First-principles data

Calculations on Y2Rh3Al [R-3m, #166] with r2SCAN meta-GGA yield a V_zz(Y) of 4.52 ×10²¹ V/m², a η_Q(Y) of 0.00, a V_zz(Rh) of 13.1 ×10²¹ V/m², a η_Q(Rh) of 0.72, a V_zz(Al) of -2.75 ×10²¹ V/m² and a η_Q(Al) of 0.00. Calculations on GeAs4Se7 [P-3m1, #164] with r²SCAN+rVV10 yield a Ge 4s PDOS per atom integrated over occupied states of 1.8, a DOS-weighted average of E − E_VBM over occupied Ge 4s states of -6.91 eV, a Ge 4p PDOS per atom integrated over occupied states of 2.0, an As 4s PDOS per atom integrated over occupied states of 1.9, a DOS-weighted average of E − E_VBM over occupied As 4s states of -10.50 eV and an As 4p PDOS per atom integrated over occupied states of 2.7. Calculations on Ti5Pd4Cu [Pmmm, #47] with r2SCAN meta-GGA yield a V/N of 15.2 Å³/atom. Calculations on Y2CuAl7 [P4mm, #99] with r2SCAN meta-GGA yield an abs. cross section per particle volume (small sphere in water, 400–700 nm) of 10 μm²/μm³ and an abs. cross section per particle volume (small sphere in water, 700–1350 nm) of 3.9 μm²/μm³. With r2SCAN meta-GGA, we obtain for Na2Rh2TiO6 [C2/m, #12] an enthalpy of formation of -1.87 eV/atom. With HSE06 hybrid DFT, we obtain for LiAlCr4S8 [F-43m] a calculated minimum direct band gap of 2.70 eV. Calculations on C8H13BaCoNO10 [P-1, #2] with HSE06 hybrid DFT yield a calculated energy band gap of 4.89 eV. Calculations on LiBa3Ru2O9 [Cmcm, #63] with r2SCAN meta-GGA yield a magnetic moment of 0.00 Bohr magnetons per atom. With r²SCAN+U+rVV10, we obtain for CoRe2O8·4H2O [P-1, #2] a cobalt site moment of 2.63 μ_B. Calculations on Al5Si [P-62m, #189] with r2SCAN meta-GGA yield a calculated energy band gap of 0.00 eV. Calculations on Ti2In [I4/mmm, #139] with r2SCAN meta-GGA yield a V/N of 18.6 Å³/atom. With r²SCAN+rVV10, we obtain for FrYbMnSe3 [Cmcm, #63] a magnitude of the Yb spin magnetic moment with spin-orbit coupling of 0.47 μ_B, a magnitude of the Mn spin magnetic moment with spin-orbit coupling of 4.07 μ_B and a net μ_spin (SOC) of 4.10 μB per formula unit.